Simulation summary

crystal  case  method  remark  energy of adsorption, negative when adsorption is favorable [eV]
hexafluoroacetylacetone (enol) adsorbed on amorphous SiO2 with 2.1 OSiMe3 and 2.1 OH per nm²  molecularly adsorbed at 0.69 per nm²  RPBE-D3//r²SCAN+rVV10  not checked against measurements; one small patch, and a learned potential made the glass; the surface is metastable, as it has a lower form  -0.43